DFT results

compound & system & method & remark & reaction energy relative to isolated adsorbed species, without coadsorbate interactions [eV] \\
\hline
reaction HI* → H* + I* on Rh(111) precovered with 1.3 hfac per nm² & 1.57 nm² cell, hfac: hexafluoroacetylacetonate & rev-vdW-DF2 & not checked against measurements & -1.85 \\